Calculated properties

1. Al$_{16}$Ir$_7$Sc$_6$ (Fm$\bar{3}$m): r2SCAN ρ$_{calc}$ 7.29 g/cm^3, E$_{compound}$ − E$_{competing}$ phases 6 meV/atom, cohesive energy 5.48 eV/atom, electronic density of states at the Fermi level N(E$_F$) 0.47 per eV per atom
2. CuLi$_2$Si$_2$ (I4$_1$/amd): PBEsol ρ$_{calc}$ 3.27 g/cm^3, electronic density of states at the Fermi level N(E$_F$) 0.22 per eV per atom
3. Li$_3$ScB$_2$O$_6$ (P2$_1$/c): r2SCAN ρ$_{calc}$ 2.65 g/cm^3, cohesive energy 5.98 eV/atom
4. TcSb$_2$ (Pnnm): r2SCAN ρ$_{calc}$ 8.42 g/cm^3, cohesive energy 3.84 eV/atom, electronic density of states at the Fermi level N(E$_F$) 0.31 per eV per atom
5. Ru$_4$YLa (F$\bar{4}$3m): r2SCAN ρ$_{calc}$ 9.55 g/cm^3, E$_{compound}$ − E$_{competing}$ phases 77 meV/atom, cohesive energy 5.70 eV/atom, electronic density of states at the Fermi level N(E$_F$) 0.89 per eV per atom
6. PdMgAs (I4/mmm): r2SCAN ρ$_{calc}$ 6.47 g/cm^3, E$_{compound}$ − E$_{competing}$ phases -6 meV/atom, cohesive energy 3.53 eV/atom, electronic density of states at the Fermi level N(E$_F$) 0.23 per eV per atom
7. BaHgO2 (R-3m): r²SCAN+rVV10 ρ$_{calc}$ 6.57 g/cm^3, E$_{compound}$ − E$_{competing}$ phases -127 meV/atom, cohesive energy 3.96 eV/atom
8. AlZnTi (Imma): r2SCAN ρ$_{calc}$ 5.10 g/cm^3, E$_{compound}$ − E$_{competing}$ phases 18 meV/atom, cohesive energy 3.62 eV/atom, electronic density of states at the Fermi level N(E$_F$) 0.45 per eV per atom
9. AlMgAc$_4$Si$_6$ (P6$_3$/mmc): r2SCAN ρ$_{calc}$ 6.29 g/cm^3, E$_{compound}$ − E$_{competing}$ phases 23 meV/atom, cohesive energy 4.54 eV/atom, electronic density of states at the Fermi level N(E$_F$) 0.36 per eV per atom
10. Tl$_2$Sr$_3$I$_2$ (I4/mmm): r²SCAN+rVV10 ρ$_{calc}$ 6.21 g/cm^3, cohesive energy 2.99 eV/atom, electronic density of states at the Fermi level N(E$_F$) 0.329 per eV per atom
11. Li$_4$BH$_4$Cl$_3$ (Cc): r2SCAN ρ$_{calc}$ 1.45 g/cm^3, cohesive energy 3.36 eV/atom
12. Cs$_2$CN$_2$HCl (Pnma): r2SCAN ρ$_{calc}$ 3.39 g/cm^3, E$_{compound}$ − E$_{competing}$ phases 35 meV/atom, cohesive energy 4.05 eV/atom
13. VNaN$_2$ (R$\bar{3}$m): r²SCAN+rVV10 ρ$_{calc}$ 4.20 g/cm^3, cohesive energy 4.71 eV/atom
14. SnBeF$_4$ (P2$_1$/m): r2SCAN ρ$_{calc}$ 3.91 g/cm^3, E$_{compound}$ − E$_{competing}$ phases 4 meV/atom, cohesive energy 4.71 eV/atom
15. KAgY2S4 (R-3m): r2SCAN ρ$_{calc}$ 3.98 g/cm^3, E$_{compound}$ − E$_{competing}$ phases 17 meV/atom, cohesive energy 4.83 eV/atom
16. Ti3Se3S (P63/m): r2SCAN ρ$_{calc}$ 4.73 g/cm^3, E$_{compound}$ − E$_{competing}$ phases -26 meV/atom, cohesive energy 4.98 eV/atom, electronic density of states at the Fermi level N(E$_F$) 0.29 per eV per atom